Calculated properties

| compound | space group | system | functional | result |
|---|---|---|---|---|
| Cs2InCl5 | I4mm | cadmium replacing indium (Cd_In), site fraction 1/4 | r2SCAN | total spin magnetic moment of the cell 1 μ_B; highest spin moment of any atom 0.165 μ_B |
| In3AsSSe2 | Pmn2_1 | - | PBEsol | lowest zone-center optical phonon frequency (negative if imaginary) 13.80 cm⁻¹ |
| Sc3CuO | Cmcm | - | HSE12 | electronic density of states near the Fermi level (within about 0.4 eV) 0.527 states/eV per atom |
| YbAuIn2(001) surface | Cmcm | 3.8 Å thick film | PBEsol | mean NN distance 2.907 Å; extent of the slab's atomic coordinates along the surface normal 3.065 Å; smallest interatomic separation 2.849 Å |